Crystal & Symmetry & System & Method & Result \\
\hline
CH8N4O4Se & No. 2 & - & r2SCAN+D3(BJ) & density 2.257 g/cm³; mean distance to the nearest neighbour 1.218 Å; lattice constant a 6.223 Å; lattice constant b 7.295 Å; lattice constant c 7.822 Å; mean distance from the Se site to its 4 nearest neighbours 1.650 Å \\
NaLaCo4O8 & No. 216 & - & r2SCAN meta-GGA & density 5.748 g/cm³; mean distance to the nearest neighbour 1.972 Å; lattice constant a 8.469 Å; mean distance from the La site to its 4 nearest neighbours 2.188 Å \\
NaSrHfNbO6 & No. 131 & - & HSE06 hybrid DFT & density 6.093 g/cm³; mean distance to the nearest neighbour 2.150 Å; lattice constant a 5.686 Å; lattice constant c 8.059 Å \\
C12H12Cl12 & No. 2 & - & r2SCAN+rVV10 & density 1.956 g/cm³; mean distance to the nearest neighbour 1.377 Å; lattice constant a 7.184 Å; lattice constant b 7.536 Å; lattice constant c 9.525 Å; mean distance from the Cl site to its first shell of neighbours 1.788 Å \\
CsLuCdS3 & No. 63 & - & r2SCAN meta-GGA & density 5.055 g/cm³; mean distance to the nearest neighbour 2.708 Å; lattice constant a 4.074 Å; lattice constant b 15.64 Å; lattice constant c 10.65 Å; mean distance from the S site to its first shell of neighbours 2.659 Å \\
CrCoNi6 & No. 139 & - & DFT (PBEsol) & density 9.133 g/cm³; mean distance to the nearest neighbour 2.447 Å; lattice constant a 4.920 Å; lattice constant c 13.91 Å; mean distance from the Co site to its 12 nearest neighbours 2.457 Å \\
CoCuAg & No. 107 & P = 8 GPa & r2SCAN meta-GGA & density 10.03 g/cm³; mean distance to the nearest neighbour 2.520 Å; mean distance from the Ag site to its 14 nearest neighbours 2.809 Å \\
RuNi5Si6 & No. 25 & - & DFT (PBEsol) & density 6.713 g/cm³; mean distance to the nearest neighbour 2.327 Å; lattice constant a 2.957 Å; lattice constant b 3.294 Å; lattice constant c 14.30 Å; mean distance from the Ru site to its 6 nearest neighbours 2.427 Å \\
In5BP6 & No. 12 & - & DFT (PBEsol) & density 5.555 g/cm³; mean distance to the nearest neighbour 2.450 Å; lattice constant a 19.33 Å; lattice constant b 3.776 Å; lattice constant c 6.690 Å; β of the conventional cell 109.4 ° \\
ScSn2TaO6 & No. 225 & - & HSE06 hybrid DFT & density 6.996 g/cm³; mean distance to the nearest neighbour 2.162 Å; lattice constant a 8.098 Å; mean distance from the Sn site to its 12 nearest neighbours 2.864 Å \\
SnS3 & P4/nmm & - & DFT (PBEsol) & density 4.370 g/cm³; mean distance to the nearest neighbour 2.579 Å; lattice constant a 3.592 Å; lattice constant c 12.66 Å; mean distance from the S site to its 6 nearest neighbours 2.789 Å \\
Zr2VSi2 & No. 127 & - & r2SCAN meta-GGA & density 5.675 g/cm³; mean distance to the nearest neighbour 2.553 Å; lattice constant a 6.671 Å; lattice constant c 3.808 Å; mean distance from the Zr site to its 6 nearest neighbours 2.750 Å \\
C12H8N2S4 & No. 2 & - & r2SCAN+D3(BJ) & density 1.703 g/cm³; mean distance to the nearest neighbour 1.262 Å; lattice constant a 3.845 Å; lattice constant b 8.135 Å; lattice constant c 9.980 Å; mean distance from the S site to its first shell of neighbours 1.507 Å \\
ReGe & No. 198 & - & DFT (PBEsol) & density 14.74 g/cm³; mean distance to the nearest neighbour 2.452 Å; lattice constant a 4.886 Å; mean distance from the Re site to its 13 nearest neighbours 2.795 Å \\
Al4SiGeS10 & No. 1 & - & r2SCAN meta-GGA & density 2.283 g/cm³; mean distance to the nearest neighbour 2.175 Å; lattice constant a 6.859 Å; lattice constant b 6.964 Å; lattice constant c 9.756 Å; mean distance from the Al site to its 4 nearest neighbours 2.275 Å \\
Nb2Ni5Al & No. 47 & - & r2SCAN meta-GGA & density 8.205 g/cm³; mean distance to the nearest neighbour 2.522 Å; lattice constant a 3.299 Å; lattice constant b 3.937 Å; lattice constant c 7.888 Å; mean distance from the Ni site to its 12 nearest neighbours 2.634 Å \\